Simulation summary

Compound, Space group, System, Method, Remark, Result
ScTiIr, P-62m, "(10-10) surface, 15.0 Å film", vdW-DF3-opt1, doubtful: it includes the strain energy of another functional's geometry, surface energy 2.23 J/m²
AgCuNiSn, P21/m, "neutral Sn vacancy, 32-atom cell", optPBE-vdW, -, density of states within about 0.4 eV of the Fermi level 0.449 states/eV per atom